r2SCAN+rVV10 gives neutral antisite Ir on the Cr sublattice in Ti2CrIr (P4/mmm) (calculated in a cell of 32 atoms) a spin polarization P close to the Fermi level of -60.80 % and a highest spin magnetic moment among all atomic sites of 1.504 μB.
LDA gives aluminum incorporated on the indium sublattice (AlIn) in tetragonal InNi$_2$U$_2$ (P4/mbm, tetragonal) (substituted fraction x = 1/6) (remark: doubtful: the average over energy may be far from the value at the Fermi level itself, and can even change the other way) a spin polarization P close to the Fermi level of 47.30 %.
HSE06 predicts that tetragonal Ag$_4$CoSc$_5$ (110) (P4/mmm, tetragonal) (4.6 Å thick) (remark: doubtful) has a spin polarization P close to the Fermi level of 13.66 %.
LDA gives tetragonal CoAg$_2$Ba$_2$O$_2$Se$_2$ (100) (I4/mmm, tetragonal) (8.1 Å thick) a spin polarization P close to the Fermi level of -64.42 % and a highest spin magnetic moment among all atomic sites of 2.194 μB.
r2SCAN predicts that tetragonal Cu$_2$Ni$_3$Co (110) (P4mm, tetragonal) (3.5 Å thick) (remark: doubtful) has a spin polarization P close to the Fermi level of -54.63 %.
r2SCAN predicts that tetragonal Al$_2$VTi (100) (I4/mmm, tetragonal) (5.8 Å thick) (remark: doubtful) has a spin polarization P close to the Fermi level of -26.23 % and a highest spin magnetic moment among all atomic sites of 2.082 μB.
r2SCAN gives a neutral carbon vacancy defect (VC) in tetragonal CoLaC (P4$_2$/mmc, tetragonal) (24 atoms per supercell) a spin polarization P close to the Fermi level of -32.44 %, a cell spin magnetic moment of 7.713 μB and a highest spin magnetic moment among all atomic sites of 1.590 μB.
r2SCAN gives rhombohedral TiTl$_2$LiCl$_6$ (R$\bar{3}$, rhombohedral) a spin polarization P close to the Fermi level of 100 % and a highest spin magnetic moment among all atomic sites of 0.880 μB.
WC gives Sc3CoIn2 (P4/mmm) (remark: doubtful: a missing or small moment may come from starting with too little spin, or none) a spin polarization P close to the Fermi level of -0.87 %.
optB88-vdW gives an isolated sheet of monoclinic OsNaOCl$_4$ (C2/m, monoclinic) (thickness 1 layer) (remark: doubtful) a spin polarization P close to the Fermi level of -11.02 % and a highest spin magnetic moment among all atomic sites of 0.197 μB.
r2SCAN+rVV10 predicts that tetragonal CoFe$_4$Zr$_5$ (110) (P4/mmm, tetragonal) (8.8 Å thick) (remark: doubtful) has a spin polarization P close to the Fermi level of -31.31 %.
r2SCAN gives a neutral silver vacancy defect (VAg) (site 2 of 2) in tetragonal Ag$_3$Pd$_{12}$Rh (P4/mmm, tetragonal) (32 atoms per supercell) a spin polarization P close to the Fermi level of -27.50 % and a highest spin magnetic moment among all atomic sites of 1.410 μB.